compound & symmetry & system & theory & atomic volume [Å³ per atom] \\
\hline
Zr₂Sn₂S₇Se & #156 & under an applied pressure of 1 GPa & r²SCAN+rVV10 & 22.7 \\